Calculated properties

Formula; Symmetry; Theory; Directionally averaged hole effective mass (harmonic mean) [m₀]
rhombohedral InAlO3; R-3; DFT-r2SCAN; 2.196